PBEsol gives beta-MnO₂ [P4₂/mnm] (under +2.25% shear between [100] and [001]) a total magnetic moment per atom of 0.00 μB/atom.